DFT results

[HSE06 on r²SCAN geometries] BP (F-43m) with 3.12% of the P atoms replaced by C (1.3×10²¹ cm⁻³), neutral dopants in a periodic supercell, undoped r2SCAN lattice parameters, without SOC (remark: this method missed its lab check): hole optical effective mass = 0.414 m_e, ħω_p = 2.11 eV
[HSE06 on r²SCAN geometries] C-substituted GaP (F-43m, 3.12% C occupancy on the P site, 7.7×10²⁰ cm⁻³), neutral dopants in a periodic supercell, undoped r2SCAN lattice parameters, without SOC (remark: this method missed its lab check): hole optical effective mass = 0.457 m_e, ħω_p = 1.53 eV